Simulation summary

We ran DFT (PBEsol) on Sr4PbTe5 in I4/m, No. 87 and found that its highest zone-centre vibration of the computed cell is 130.5 cm⁻¹ and its hole mass (harmonic mean over directions) is 0.864 m_e. We ran WC on Ti3Sn in Pm-3m, No. 221 and found that its density of states within about 0.2 eV of the Fermi level is 1.498 states/eV per atom. When Li7TaO6 in R3, No. 146 (+2.4% [0001] uniaxial strain) is calculated with r2SCAN50+SOC, the calculated smallest direct gap is 9.683 eV. When Zn2SSe in P3m1, No. 156 (+0.75% [0001] uniaxial strain) is calculated with DFT (r2SCAN), the lattice constant a is 3.894 Å, the lattice constant c is 6.460 Å, the density is 4.734 g/cm³, the mean distance to the nearest neighbour is 2.369 Å, the shortest distance from S to its first shell of neighbours is 2.341 Å and the longest distance from S to its first shell of neighbours is 2.368 Å.